{"compound": "K3Sr", "space_group": "Pm-3m", "method": "MACE-MPA-0 (machine-learned potential)", "vL (polycrystal) [km/s]": 2.284, "polycrystalline transverse sound velocity [km/s]": 1.192, "Debye temperature (elastic) [K]": 97.09}
{"compound": "purple plague (AuAl₂)", "space_group": "Fm3̄m", "system": "at the lattice parameters of AuGa₂", "observed": "unstrained AuAl2 (CaF2 type, Fm-3m): Debye temperature = 297 K (calorimetric, from 1.4-4.2 K heat capacity, low-temperature calorimetry)", "method": "SevenNet-0 (machine-learned potential)", "vL (polycrystal) [km/s]": 3.542, "polycrystalline transverse sound velocity [km/s]": 1.414, "Debye temperature (elastic) [K]": 175.8}
{"compound": "W3Pt", "space_group": "Pm-3m", "method": "EAM (force field)", "vL (polycrystal) [km/s]": 3.583, "polycrystalline transverse sound velocity [km/s]": 1.545, "Debye temperature (elastic) [K]": 200.9}
{"compound": "Hf3AlC", "space_group": "Pm-3m", "method": "SevenNet-0 (machine-learned potential)", "vL (polycrystal) [km/s]": 4.247, "polycrystalline transverse sound velocity [km/s]": 2.070, "Debye temperature (elastic) [K]": 263.8}
{"compound": "rock-salt ZrAs", "method": "PBEsol", "vL (polycrystal) [km/s]": 5.601, "polycrystalline transverse sound velocity [km/s]": 3.102, "Debye temperature (elastic) [K]": 380.4}
{"compound": "rock-salt TaC", "space_group": "Fm-3m", "observed": "Debye temperature = 616 K (NaCl type, calorimetric)", "method": "MACE-MPA-0 (machine-learned potential)", "vL (polycrystal) [km/s]": 6.833, "polycrystalline transverse sound velocity [km/s]": 3.860, "Debye temperature (elastic) [K]": 571.9}
{"compound": "LiPdAl2", "space_group": "Fm-3m", "system": "at 5 GPa", "method": "PET-MAD-S 1.6 (machine-learned potential)", "vL (polycrystal) [km/s]": 6.310, "polycrystalline transverse sound velocity [km/s]": 3.566, "Debye temperature (elastic) [K]": 498.1}
{"compound": "L12 Fe₃Pt", "space_group": "Pm3̄m", "method": "EAM (force field)", "vL (polycrystal) [km/s]": 4.051, "polycrystalline transverse sound velocity [km/s]": 1.690, "Debye temperature (elastic) [K]": 249.1}
{"compound": "Mo₃Co", "space_group": "Pm3̄n", "method": "PET-OMat-S (machine-learned potential)", "vL (polycrystal) [km/s]": 6.103, "polycrystalline transverse sound velocity [km/s]": 3.124, "Debye temperature (elastic) [K]": 427.4}
{"compound": "B1 InN", "observed": "InN (P63mc): Debye temperature = 660 K (calorimetric, fit over narrow temperature range, heat capacity Debye fit)", "method": "PBEsol", "vL (polycrystal) [km/s]": 6.141, "polycrystalline transverse sound velocity [km/s]": 3.516, "Debye temperature (elastic) [K]": 501.2, "density of states within about 0.2 eV of the Fermi energy [states/eV per atom]": 0.062}
{"compound": "InGaAlP3", "space_group": "Imm2", "method": "PBE", "vL (polycrystal) [km/s]": 5.854, "polycrystalline transverse sound velocity [km/s]": 3.344, "Debye temperature (elastic) [K]": 391.4}
{"compound": "BaPd₂", "space_group": "Fd3̄m", "system": "at the lattice parameters of CaPd₂", "method": "PET-OMat-S (machine-learned potential)", "vL (polycrystal) [km/s]": 4.588, "polycrystalline transverse sound velocity [km/s]": 2.200, "Debye temperature (elastic) [K]": 274.5}
{"compound": "CoNiIn₂", "space_group": "P4/mmm", "method": "PBEsol", "vL (polycrystal) [km/s]": 4.699, "polycrystalline transverse sound velocity [km/s]": 2.362, "Debye temperature (elastic) [K]": 321.4}
{"compound": "NbCo2", "space_group": "Fd-3m", "observed": "Debye temperature = 495 K (MgCu2 type, calorimetric, extrapolated to 0 K)", "method": "PET-OMat-S (machine-learned potential)", "vL (polycrystal) [km/s]": 6.166, "polycrystalline transverse sound velocity [km/s]": 3.474, "Debye temperature (elastic) [K]": 493.9}
{"compound": "TaRu₃", "space_group": "Pm3̄m", "method": "PET-OMAD-S (machine-learned potential)", "vL (polycrystal) [km/s]": 5.690, "polycrystalline transverse sound velocity [km/s]": 2.969, "Debye temperature (elastic) [K]": 407.6}
{"compound": "Li₂PdAl", "space_group": "F4̄3m", "system": "at the lattice parameters of Li₂AgAl", "method": "PET-MAD-S 1.6 (machine-learned potential)", "vL (polycrystal) [km/s]": 4.353, "polycrystalline transverse sound velocity [km/s]": 2.389, "Debye temperature (elastic) [K]": 318.3}